Computed values

Within HSE06+SOC, Ag2HgSnS4 [I-42m] is found to have an intrinsic Seebeck coefficient at 600 K with DOS scattering of -796 μV K⁻¹ and an intrinsic Seebeck coefficient at 900 K with DOS scattering of -521 μV K⁻¹.
LaMg2Pd [Cmcm] was studied in DFT-r2SCAN, where its phonon free energy at 50 K equals 26 meV per atom, its phonon free energy at 100 K equals 21 meV per atom, its phonon free energy at 200 K equals -2 meV per atom, its phonon free energy at 298 K equals -35 meV per atom, its phonon free energy at 600 K equals -183 meV per atom and its phonon free energy at 1000 K equals -438 meV per atom.
Within DFT-r2SCAN, BaMgAsF [No. 129] is found to have a static relative permittivity of 13.5.
Within DFT-r2SCAN, La3AsO3 [No. 12] is found to have a highest lattice vibrational frequency of 549 cm-1, an ωLO,max at Γ of 547 cm-1, a phonon band centre of 214 cm-1, a θD (from mean phonon frequency) of 410 K, a maximum phonon gap of 0 cm-1 and a phonon zero-point energy EZP of 39.7 meV per atom.
BaAgSb [No. 194] (evaluated at temperature T = 300 K) was studied in r²SCAN+rVV10, where its median mean free path of heat-carrying phonons equals 29 nm, its median group velocity of heat-carrying phonons equals 1.9 km s⁻¹ and its median lifetime of the phonons responsible for heat conduction equals 16 ps.
Within DFT-HSE06, KBS2 [No. 167] is found to have a high-frequency relative permittivity of 3.27, a refr. index of 1.81, a birefringence δ of 0.330, a reflectance in the transparent region below the gap of 0.083 and an αel of 10.2 Å³ per formula unit.
Within HSE06+SOC, electrons in SrB4O6F2 [P-1] is found to have a maximum S²σ/τ at 300 K of 3.4 ×10¹⁰ W/(m K² s), a maximum S²σ/τ at 600 K of 9.4 ×10¹⁰ W/(m K² s) and a maximum S²σ/τ at 900 K of 17 ×10¹⁰ W/(m K² s).
Na2Mg2FeH8 [No. 55] (evaluated at temperature T = 300 K) was studied in DFT-r2SCAN, where its 50% quantile of the κL-weighted phonon frequency distribution equals 76 cm-1 and its 90% quantile of the κL-weighted phonon frequency distribution equals 227 cm-1.